Computed values

Compound & Symmetry & Case & Method & Result \\
\hline
FePt₄(110) slab & I4/m & 13.0 Å film & SevenNet-l3i5 (machine-learned potential) & γ_surf 1.57 J/m2 \\
AgAl₂Cu₂Pt₃ & Pmmm & cadmium replacing copper, 1 in 8 & GGA-PBEsol & electronic DOS in a window of about ±0.4 eV centered on the Fermi energy 0.275 states/eV per atom \\
At₂Pb & R3̄m & two-dimensional (2D) nanosheet, 3 layers & DFT-LDA & CBM depth below vacuum 4.30 eV \\
BaSr2Zn & C2/m & Mg substituting for Zn, 1 in 8 & r²SCAN+SOC & electronic DOS in a window of about ±0.4 eV centered on the Fermi energy 0.984 states/eV per atom \\